When NaCrN$_2$ (sodium chromium nitride) [I-42d] (biaxial ε$_∥$ = -0.8%, (001) plane) is calculated with PBE, the (001) out-of-plane strain is 0.952 %.
When CaPbTe$_2$ (calcium lead telluride) [P4/mmm] (biaxial ε$_∥$ = +2.4%, (001) plane) is calculated with PBE, the (001) out-of-plane strain is -0.544 %.
We ran PBEsol on Au3Cu4 [Imm2] (-1% biaxial strain in the (001) plane) (remark: doubtful) and found that its (001) out-of-plane strain is 1.627 %.
When Na$_6$AsPSe$_8$ [P-4] (biaxial ε$_∥$ = -0.75%, (001) plane) is calculated with PBEsol, the (001) out-of-plane strain is 0.607 %.
We ran rev-vdW-DF2 on BiFeO$_3$ (bismuth iron oxide) [P4mm] (biaxial ε$_∥$ = +3%, (001) plane) and found that its (001) out-of-plane strain is -4.414 %.
We ran PBE on ZnIn$_2$Se$_4$ (zinc indium selenide) [I-4] (biaxial ε$_∥$ = +1%, (001) plane) and found that its (001) out-of-plane strain is -0.962 %.
We ran PBEsol on Sr$_2$HfSnO$_6$ (strontium hafnium tin oxide) [P4/m] (biaxial ε$_∥$ = +2%, (001) plane) and found that its (001) out-of-plane strain is -1.071 %.
We ran PBE on Pb$_2$AlNbO$_6$ (lead aluminum niobium oxide) [P4/mmm] (biaxial ε$_∥$ = -1%, (001) plane) and found that its (001) out-of-plane strain is 0.900 %.
We ran PBEsol on Hf$_2$NiCu intermetallic [Amm2] (biaxial ε$_∥$ = +1%, (001) plane) (remark: doubtful) and found that its (001) out-of-plane strain is -0.986 %.
When Ta5Ge3 [I4/mcm] (+1.2% biaxial strain in the (001) plane) is calculated with PBEsol, the (001) out-of-plane strain is -1.004 %.
We ran PBEsol on MoGeSi [I4mm] (biaxial ε$_∥$ = -2%, (001) plane) and found that its (001) out-of-plane strain is 0.968 %.
When romarchite (SnO) (biaxial ε$_∥$ = -2.25%, (001) plane) is calculated with PBE+D3(BJ), the (001) out-of-plane strain is 1.410 %.
We ran r²SCAN on Pb2SSe [P4/nmm] (-1.5% biaxial strain in the (001) plane) and found that its (001) out-of-plane strain is 0.327 %.
When TiCo$_2$Al intermetallic [P4/mmm] (biaxial ε$_∥$ = -1%, (001) plane) is calculated with PBE, the (001) out-of-plane strain is 0.839 %.
We ran PBE on Ruddlesden–Popper Li$_2$SrNb$_2$O$_7$ [I4/mmm] (biaxial ε$_∥$ = -1%, (001) plane) and found that its (001) out-of-plane strain is 1.334 %.
When Ruddlesden-Popper Ba$_2$ZrS$_4$ (biaxial ε$_∥$ = -1%, (001) plane) is calculated with PBEsol, the (001) out-of-plane strain is 0.543 %.